formula; space group; theory; result
Cs₂RbNbSe₃Te; #8; vdW-DF3-opt2; electron effective mass 1.15 m0
MoBiAs; C2/m; r2SCAN; average DOS within approximately ±0.2 eV of the Fermi level 0.668 states/eV per atom